tetragonal La$_9$AlSn$_2$ (space group P4/mmm), arsenic-on-tin substitution, substituted fraction x = 1/4 / HSE06 / energy of substitution: -0.1 eV
Bi2 Cu1 Y1 (space group P4/nmm), (100) slab, 4.5 Å thick layer / N12 (remark: doubtful) / density of states within about 0.2 eV of the Fermi energy: 0.219 states/eV per atom